Calculations on the initial uptake of Mo(CO)6 after the inhibitor ethanol (100 Pa; a full layer wherever it stays) on bare Mo(110) versus amorphous Si3N4 with 4.3 NH2 and 4.3 NH per nm² (precursor at 10 Pa) with transition-state theory on optB88-vdW//r²SCAN+rVV10 (no better than guessing on published processes) (remark: r2SCAN+rVV10 missed its lab check on sticking probabilities; first steps on ideal surfaces, not a film's selectivity; one patch of a glass that a learned potential made; the slab has a lower form; this approach missed its lab check on selectivity; uptake on Mo(110) is rough; uptake on Si3N4 is rough) yield a log10 of the uptake selectivity for Mo(110) over Si₃N₄ (ratio of rates) at 150 °C of -15.3, a log10 of the uptake selectivity for Mo(110) over Si₃N₄ (ratio of rates) at 250 °C of -12.9 and a log10 of the uptake selectivity for Mo(110) over Si₃N₄ (ratio of rates) at 350 °C of -11.3.